Calculated properties

Within HSE06, the (110) facet of Cu$_{2}$GeSe$_{3}$ (copper germanium selenide) in Cmc2$_{1}$ (slab thickness = 11.7 Å) is found to have a calculated band gap of 1.5 eV. Experiment gives bulk Cu2GeSe3 (Imm2) a band gap of 0.8 eV.

Within r²SCAN+D4, the neutral Te vacancy (VTe) (site 2 of 8) in ordered Cd$_{0.375}$Zn$_{0.625}$Te in R3m (supercell size: 48 atoms, reference: pure elements) (remark: doubtful: it includes the strain energy of another functional's geometry) is found to have a defect formation energy of 3.2 eV.

Within N12, ZnW8N9 in Cc (middle pair) (remark: doubtful: the average over energy may be far from the value at the Fermi level itself, and can even change the other way) is found to have a density of states within about 0.4 eV of the Fermi level of 0.408 states/eV per atom.

Cl substituting for F in LuF3 in Pm-3m (1 in 24) was studied in r²SCAN, where its lattice constant a equals 4.224 Å, its mean distance from the doped site to its 2 nearest neighbours equals 2.582 Å and its change in volume per atom equals -2.925 %.

Within r²SCAN+rVV10, a Mo-on-Ta substitution (MoTa) in TaIrSi in Pnma (1-in-8 replacement) is found to have a density of states within about 0.4 eV of the Fermi level of 0.324 states/eV per atom.

Within PBEsol, ordered SrMo$_{1.5}$W$_{0.5}$S$_{6}$ in C2 is found to have an energy of formation of -0.8 eV/atom.

The (100) surface of Hg2ZnS3 in Cmc21 (18.1 Å film) was studied in rMS-RPBEl, where its calculated band gap equals 1.0 eV.

A sheet of TeS2 in C2 (4 layers) was studied in HSE06+D3, where its cleavage energy equals 0.2 J/m2.

Within r²SCAN, the (110) facet of Y$_{2}$IrNi in Fm$\bar{3}$m (slab thickness = 7.1 Å) is found to have a surface energy of 1.4 J/m2.

Ga substituting for Hg in In4HgSeTe2 in P2/m (1 in 4) was studied in optB86b-vdW (remark: doubtful: it includes the strain energy of another functional's geometry), where its substitution energy equals 0.2 eV.

Within HSE06, the (11$\bar{2}$0) facet of NaAg$_{2}$TlSe$_{2}$ in P$\bar{3}$m1 (slab thickness = 11.1 Å) is found to have an ionization energy of 5.0 eV.

Within r²SCAN, CaLaZn in I4mm is found to have a volume of 31 Å³/atom.